| compound | symmetry | theory | theoretical density [g/cc] | formation energy with respect to competing phases [meV atom⁻¹] | energy of cohesion [eV/atom] | N(E_F) [per eV per atom] |
|---|---|---|---|---|---|---|
| SnTe3 | C2/m | r2SCAN+rVV10 | 6.35 | 88 | 2.80 | 0.43 |